Simulation summary

At the r2SCAN level, RhPSe (P2_13) shows a powder d_eff of 16.7 pm/V, a max. d_SHG (all polarizations parallel) of 22.8 pm/V, a refractive index n of 4.166 and a Miller's ratio of 0.004 pm/V.